tetragonal RaFe₂CmO₅ (space group P4/mmm, no. 123) was studied in r²SCAN+U, where its minimum Fe–O interatomic distance equals 2.02 angstrom, its closest curium–oxygen separation equals 2.49 angstrom and its minimum Ra–O interatomic distance equals 2.82 angstrom.

Within r2SCAN meta-GGA, Yb2OS2 (space group P21/c) is found to have a minimum Yb–O interatomic distance of 2.21 angstrom and a minimum Yb–S interatomic distance of 2.69 angstrom.

Within r2SCAN meta-GGA, tetragonal potassium aluminum hydride (KAlH₄) (space group I4₁/a, no. 88) is found to have a minimum Al–H interatomic distance of 1.63 angstrom and a minimum K–H interatomic distance of 2.70 angstrom.

tetragonal Hf-Pd-Cu compound HfPdCu (space group P4/nmm, no. 129) was studied in r2SCAN meta-GGA, where its minimum Hf–Cu interatomic distance equals 2.68 angstrom and its minimum Hf–Pd interatomic distance equals 2.72 angstrom.